TiN(100) (clean surface), N atom (in C6H18N3Zr; bonded to 2 C and Zr, and to Ti of the surface; one of 2 alike) of the adsorbed product of the step Zr(NMe2)4 → Zr(NMe2)3* + NMe2*, coverage 0.86 per nm²
functional: RPBE ΔSCF on r²SCAN+rVV10 geometries
remark: its lab check passed, but had no case like this; the program warned about the relaxation's electronic state; the product may have lower forms; the hole is probably overscreened in this small cell
E$_{B}$(N 1s) (E$_{F}$ = 0, calibrated to one experimental line): 399.07 eV
N 1s chemical shift referenced to the substrate's own N 1s line: 1.85 eV

amorphous oxide of In and Ga in the atomic ratio 1:5, O atom (bonded to 1 In and 2 Ga at 1.84 to 2.36 Å), defect-free, quenched sample 5
functional: DFT (r2SCAN)
remark: such values missed their lab check; a learned potential made the glass
C_Q (e²qQ/h) of ¹⁷O: 4.04 MHz
quadrupolar asymmetry parameter η$_{Q}$: 0.87

polar orthorhombic (Pca21) ZrO$_{2}$ with La on 6.25% of the cation sites and compensating vacancies on 1.56% of the O sites, clamped to the polar phase's (111) plane at -3% biaxial strain, in its own lowest orientation, one quasi-random Zr30La2O63 cell
functional: HSE06 on r²SCAN+rVV10 geometries
remark: not checked against measurements
computed bandgap (counting any defect levels): 5.09 eV

amorphous oxide of In and Zn in the atomic ratio 1:1, Zn atom (bonded to 4 O; 3.70 Å from the defect) at interstitial H (charge -1; as H on metal; nearest metals Zn at 1.6 Å, Zn at 1.7 Å, In at 3.3 Å, Zn at 3.5 Å and In at 3.6 Å)
functional: DFT (r2SCAN)
remark: such values missed their lab check; a learned potential made the glass; usually not the lowest form at this charge
zinc-67 quadrupolar coupling C_Q: -25.1 MHz
quadrupolar asymmetry parameter η$_{Q}$: 0.16

B4 zinc oxide, Li$_\text{Zn}$–Mg$_\text{Zn}$, charge 0, spin 1/2, about Cs symmetry, nucleus: Zn with 4 O at 1.93 to 2.02 Å, 2.02 Å from the atom with the most spin
functional: r²SCAN on HSE06 geometries
⁶⁷Zn electric quadrupole coupling e²qQ/h: 8.90 MHz
integrated spin magnetization in the atom's Voronoi volume: 0.014 electrons

AlN(10$\bar{1}$0) with one NH$_{2}$ on each surface Al atom and one H on each surface N atom, Al atom (in C3H10AlN2O; bonded to O and N, and to 3 N of the surface) of the adsorbed product of the step N-AlMe(OiPr)* + N2H4 → N-Al(OiPr)(NHNH2)* + CH4 (earlier: AlMe2(OiPr) monomer binds at N-H and loses Me as CH4), coverage 1.08 per nm²
functional: PBEsol ΔSCF on r²SCAN+rVV10 geometries
remark: its lab check passed, but had no case like this; the product may have lower forms
Al 2p3/2 chemical shift referenced to the substrate's own Al 2p3/2 line: 0.22 eV

tantalum carbide [Fm$\bar{3}$m], freestanding (100) thin film (t = 0.45 nm), 2 atomic layers
functional: PBEsol + non-self-consistent spin-orbit coupling on rescaled r²SCAN geometries
electronic density of states at the Fermi energy, N(E$_{F}$): 0.402 states/(eV atom)

O$_{3}$ on Ru(10$\bar{1}$5) with preadsorbed ethylbenzene (1.8 molecules/nm²), 1.69 nm² cell, PhEt: ethylbenzene
functional: rev-vdW-DF2
remark: includes a transfer of charge that depends on the cell, and is probably overstated; an adsorbed state may be short-lived; only a state on top of the layer, and a chemisorbed one may have been missed; it may split as it lands
net Bader charge of the adsorbate: -0.59 e
work-function difference between the surface with and without the adsorbate: 0.83 eV
highest-frequency harmonic mode of the adsorbate: 1005 1/cm